Computed values

According to transition-state theory on r²SCAN+rVV10, the reaction O-H* + SiMe2(NMe2)2 → O-SiMe2(NMe2)* + HNMe2 (SiMe2(NMe2)2 = bis(dimethylamino)dimethylsilane) on β-Si3N4(0001) with 6.0 OH and 6.0 NH per nm² (1.50 nm² cell, gas at 10 Pa) (remark: this method missed its lab check on sticking probabilities; a lower path may exist; the slab has a lower form) has a log10 of the net rate per site in s⁻¹, ignoring competing reactions (150 °C) of -1.9, a log10 of the net rate per site in s⁻¹, ignoring competing reactions (250 °C) of -2.0, a log10 of the net rate per site in s⁻¹, ignoring competing reactions (350 °C) of -2.1 and a log10 of the net rate per site in s⁻¹, ignoring competing reactions (450 °C) of -2.2. At the LC-ωPBE-D3(BJ)/SMD//B3LYP-D4 level, the aqueous SiF₃-OGe(OH)₃ + HF reaction (Si–O cleavage, SiGe oxide cluster model) (associative attack at 1 molar etchant, with 3 more water molecules included explicitly) (remark: this method missed its lab check) shows a Gibbs energy of the third intermediate relative to the separated reactants (adduct, 25 °C) of 0.5 kJ/mol, a Gibbs energy of the fourth intermediate relative to the separated reactants (adduct, 25 °C) of 18.4 kJ/mol, a Gibbs energy of the fifth transition state relative to the separated reactants (Si-O breaks, 25 °C) of 25.0 kJ/mol and a Gibbs energy of the product complex relative to the separated reactants (25 °C) of 4.2 kJ/mol. At the DFT-HSE06 level, a Ga vacancy near the interface of Al2O3 on GaN(0001) (4.2 Å into the GaN from interface 2, the N face, (000-1), of GaN against Al2O3, at a site bonded to 4 N) (remark: one site in one model; the defect moves or rebonds away from this site; includes a wider rearrangement of the stack; not converged with the cell's size; an unsure charge correction; this method missed its lab check) shows an effective correlation energy U (charge +3) of 1.03 eV. At the PBE0-D3(BJ)//ωB97X-D3(BJ) level, the gas-phase dissociative electron attachment e⁻ + SH(NEtMe) → S(NEtMe) + H⁻ (remark: not checked against measurements) shows a thermochemical threshold energy at 0 K of 2.20 eV. At the HSE06 on r²SCAN geometries level, a Ga atom (bonded to 4 O; 3.58 Å from the defect) at interstitial H (charge -1; as H on metal; nearest metals In at 1.9 Å, Zn at 1.9 Å, Zn at 2.5 Å, In at 3.2 Å and In at 3.3 Å) in amorphous InGaZnO4 (cooled at 3 K/ps) (remark: such values missed their lab check; a learned potential made the glass; usually not the lowest form at this charge; includes a lasting rearrangement of the glass) shows a quadrupole coupling C_Q of ⁷¹Ga of -21.8 MHz. According to PBEsol ΔSCF on r²SCAN+rVV10 geometries, a C atom (in C6H18HfN3; bonded to 3 H and N; one of 6 alike) of the adsorbed product of the step O-H* + Hf(NMe2)4 → O-Hf(NMe2)3* + HNMe2 on (111) face of TiN with a full O adlayer, one-third H-capped, occupying the positions of the missing next N layer (adsorbed at an areal density of 1.08/nm²) (remark: its lab check passed, but had no case like this; an idealized termination; the product may have lower forms; the hole is probably overscreened in this small cell) has a core-level C 1s binding energy (from the Fermi level, calibrated to one measured line) of 286.19 eV. At the r²SCAN ΔSCF on r²SCAN+rVV10 geometries level, a Hf atom (in C2H7HfO2; bonded to H and 2 O, and to 2 O of the surface) of the adsorbed product of the step O-Hf(OMe)3* → O-HfH(OMe)2* + H2C=O (earlier: Hf(OMe)4 monomer binds at O-H and loses OMe as MeOH) on α-cristobalite SiO₂(101) surface with 4.9 single silanol groups per nm² (adsorbed at an areal density of 0.61/nm²) (remark: not checked against measurements; the product may have lower forms; less sure for a transition metal in a compound) shows a core-level Hf 4f7/2 binding-energy shift (relative to Hf bonded to 4 O in gaseous Hf(OMe)4) of 0.78 eV, an initial-state part of the Hf 4f7/2 shift (relative to Hf bonded to 4 O in gaseous Hf(OMe)4) of 1.44 eV and a final-state (screening) part of the Hf 4f7/2 shift (relative to Hf bonded to 4 O in gaseous Hf(OMe)4) of -0.66 eV. According to ωB97X-D3(BJ), the transition state of the gas-phase reaction Hf(CH3O)3Cp + Si(NH2)4 → Hf(CH3O)2(NH2)Cp + Si(NH2)3(OCH3) (singlet path, step 1 of 2; second reactant: a molecular model of an amino group; surface modeled: silicon nitride) (remark: another of the model's groups binds in the highest saddle, which may lie too low) has a magnitude of the imaginary frequency of 261 cm-1, a Hf-N distance (additional bond between the two reactants) of 2.40 Å, a Hf-N Mayer bond order (additional bond between the two reactants) of 0.40 and a total Hirshfeld charge on the first reactant's atoms of -0.11 e. According to PBE0-D3(BJ)//ωB97X-D3(BJ), the gas-phase ion-pair formation e⁻ + MoO2(acac) → MoO(acac)⁺ + O⁻ + e⁻ (acac: acetylacetonato) (remark: not checked against measurements) has a thermochemical threshold energy at 0 K of 11.42 eV. At the ωB97M-V//ωB97X-D3(BJ) level, gaseous TaCl3(OiPr)⁻ (singlet, anion of: trichloro(isopropoxo)tantalum) (remark: spin-contaminated) shows an electronic energy of the triplet relative to the singlet of 0.22 eV. According to r²SCAN+rVV10 on rev-vdW-DF2 geometries, an ordered monolayer of the sulfonic acid C12H26O3S (R-SO3H → RSO3* + H*, R = dodecyl, H* on a surface anion) on bare monoclinic HfO2(001) (3.79 molecules per nm², 1 per cell) (remark: this kind of calculation missed its lab check; such changes were mostly too negative) has a change in work function on coating (the step in the vacuum level, with no band bending) of -1.28 eV. According to ωB97M-V/SMD//B3LYP-D4, Si–O bond cleavage in Si(OSiH₃)(OH)₂-OSiH₃ (a cluster model of SiO₂) by HF in aqueous solution (no further explicit waters, etchant at 1 mol/L, associative path) (remark: this method missed its lab check) has a gas-phase electronic part of the Gibbs energy barrier at 25 °C of 63.6 kJ/mol, a continuum solvation part of the Gibbs energy barrier at 25 °C of -13.6 kJ/mol, a zero-point part of the Gibbs energy barrier at 25 °C of 11.7 kJ/mol, a thermal enthalpy part of the Gibbs energy barrier at 25 °C of -5.4 kJ/mol and an entropic (-TΔS) part of the Gibbs energy barrier at 25 °C of 42.3 kJ/mol. According to PBEsol (partly with r²SCAN force constants) + T-matrix and Boltzmann transport, tantalum at the silicon position (Ta_{Si}) in 4H-SiC (4H polytype, quasicubic silicon site, +1 charge state, defect density 1 × 10²⁰ cm⁻³, without phonon-electron scattering, orientational average) (remark: the same calculation in r2SCAN missed its lab check on dopants that give free carriers; the defect's scattering is probably a little low; from a small supercell, whose images affect the defect strongly) has a lattice thermal conductivity at 300 K (with only the defect's force-constant change) of 260 W/(m K). According to PBE0-D3(BJ), the gas-phase reaction Cd(OiPr)2 → Cd(OH)(OiPr) + propene has a magnitude of the transition state's imaginary frequency of 1253 cm-1, a C-H distance in the transition state (breaking bond) of 1.598 Å, a O-C distance in the transition state (breaking bond) of 1.637 Å and a O-H distance in the transition state (forming bond) of 1.107 Å. According to ωB97M-V//ωB97X-D3(BJ), gaseous GeCl3I (name: trichloroiodogermane) has a vertical ionization energy of 10.25 eV. According to r²SCAN+rVV10, Bi adatom on free-standing 1H-MoS₂ monolayer with a θ = 21.8° 5-7 tilt GB featuring S-S bonds (adsorbed state, 120-atom supercell of the sheet) (remark: the cell has a second, opposite boundary) has a highest filled level relative to the vacuum (on the atom's side) of -5.18 eV and a lowest empty level relative to the vacuum (on the atom's side) of -5.12 eV.